TaWN₂ (space group #26) by HSE06 hybrid DFT => DOS near E_F (about ±0.2 eV) 0.475 states/eV per atom
CaBiPO₆ (space group #149) by GGA-PBEsol => volume 12.3 Å³/atom
WNi₆Zn (space group #123) by r2SCAN meta-GGA (remark: without LO-TO splitting) => ω_max(Γ) 282 cm^-1
GaAl₅SbAs₅ (space group #156), -3% biaxial strain in the (0001) plane by GFN1-xTB (tight binding) => lowest zone-centre optic mode frequency (negative when imaginary) -43.87 cm^-1